formula & space group & case & method & remark & result \\
\hline
conversion of adsorbed WO$_2$(C$_2$H$_5$)Cl and adsorbed hydrogen into adsorbed WO$_2$Cl and adsorbed C$_2$H$_6$ on W(110) & - & - & optB88-vdW//rev-vdW-DF2 & this method puts whole depositions too far uphill & reaction energy relative to isolated adsorbed species, without coadsorbate interactions 0.25 eV \\
α-cristobalite SiO$_2$(101) with a single-silanol density of 4.9 nm⁻² & - & band of the bend of NH bonded to C and Hf (the lower in wavenumber of 2 such; one mode per cell) at the reacting site after the step O-HfCl3* + MeNH2 → O-HfCl2(NHMe)* + HCl (earlier: HfCl4 binds at O-H and loses Cl as HCl), 1.6 nm² cell & r2SCAN+rVV10 & the product may have lower forms; less sure, as it couples to atoms that were held & share of the assigned vibration in the band 68 % \\
InAs & F-43m & under a constant hydrostatic pressure of 8 GPa, in tension along [111], other stresses relaxed, stress and strain counted from the hydrostatic state & r²SCAN & - & [1$\bar{1}$0] lateral strain at a longitudinal tensile strain of 30% -8.3 % \\
monoclinic HfO$_2$ & - & Ta$_{Hf}$-Sn$_{Hf}$, in its lowest form at each charge & HSE06 & not checked against measurements & lowest of the three principal elastic dipole components, charge +1, Fermi level pinned to the VBM (positive = lattice dilation) -8.5 eV; intermediate principal value of the elastic dipole tensor (positive = expansive) for charge state +1, Fermi level at the VBM -5.5 eV; largest elastic dipole eigenvalue at charge +1, Fermi energy at the valence-band maximum (positive if the lattice expands) 1.2 eV \\